First-principles data

ωB97M-V/SMD//B3LYP-D4 with no outer waters predicts that [Sc(C4H5O6)(H2O)6]²⁺ dissolved in water (dodecahedral, singlet, ligand bound by 1 alcohol OH and 1 carboxyl O, protonated at alcohol O, carboxyl O and coordinated alcohol O; ligand, in any protonation state: L-tartrate) has an IAO partial charge of Sc of 1.45 e, an intrinsic atomic orbital charge on the L-tartrate ligand of -0.44 e, an average net charge per water ligand from IAO population analysis of 0.17 e and an IAO partial charge of the most positively charged hydrogen atom of 0.439 e.